Simulation summary

According to PBEsol, Ga5IrTi [P4/mmm, tetragonal] has a bulk modulus of 123 GPa. According to SevenNet-0+D3(BJ) (machine-learned potential), ScSiGeTaO8 [I-4m2] has a bulk modulus of 215 GPa. According to PBEsol, Cu9Ca2Sr [C2/m, monoclinic] (remark: doubtful: it relaxed to a cell whose proportions differ from the given one's by over 8%) has a bulk modulus of 83 GPa. According to MACE-MPA-0+D3(BJ) (machine-learned potential), GaIrTiMg [F-43m, cubic] has a bulk modulus of 194 GPa. According to PBEsol, BiGaSr [Pnma, orthorhombic] has a bulk modulus of 33 GPa. According to PET-OMAD-S (machine-learned potential), La2PdGe2 [C2/m] has a bulk modulus of 74 GPa. According to HSE06, ordered LaTe0.5Se0.25S0.25 [P2/m, monoclinic] has a bulk modulus of 67 GPa. At the r²SCAN level, Ca2CdSbBi [Cmc21] shows a bulk modulus of 37 GPa. According to PET-MAD-S 1.6 (machine-learned potential), FrLuS2 [P63/mmc] has a bulk modulus of 44 GPa. According to PET-OMAD-S (machine-learned potential), LaGa2Si2 [P-3m1] has a bulk modulus of 71 GPa. At the PET-OMat-S (machine-learned potential) level, In2BiTe [Cmcm] shows a bulk modulus of 34 GPa. At the MACE-MPA-0 (machine-learned potential) level, PbHg2Cu4GeS6Se2 [Cm, monoclinic] shows a bulk modulus of 55 GPa. According to PBEsol, Ta3Si2 [P4/mbm, tetragonal] has a bulk modulus of 224 GPa. At the PET-OMat-S (machine-learned potential) level, NiPd3Fe2 [C2/m, monoclinic] shows a bulk modulus of 87 GPa. According to PET-OMat-S (machine-learned potential), GaAl4Sb3Se3 [Pmm2, orthorhombic] has a bulk modulus of 32 GPa. At the SevenNet-0 (machine-learned potential) level, AlSc2Y3N6 [Cm, monoclinic] shows a bulk modulus of 161 GPa.